When HgMg3S3Te in P3m1 is calculated with PET-MAD-S 1.6+D3(BJ) (machine-learned potential), the ΔE$_f$ is -1.2 eV atom⁻¹.

We ran SCAN+rVV10 on B2 Cd1 F2 O3 in P31m, #157 and found that its electron band mass is 0.54 m_0.